Simulation summary

DFT-r2SCAN predicts that Zr$_4$IrC$_2$ (space group Cmcm, no. 63) has a ratio of absorption cross-section to particle volume for a small sphere suspended in water at wavelengths of 400 to 700 nm of 16 μm²/μm³ and a ratio of absorption cross-section to particle volume for a small sphere suspended in water at wavelengths of 700 to 1350 nm of 5.3 μm²/μm³. r²SCAN+rVV10 gives AsP (space group P3m1, no. 156) a ratio of absorption cross-section to particle volume for a small sphere suspended in water at wavelengths of 400 to 700 nm of 3.5 μm²/μm³ and a ratio of absorption cross-section to particle volume for a small sphere suspended in water at wavelengths of 700 to 1350 nm of 0.07 μm²/μm³.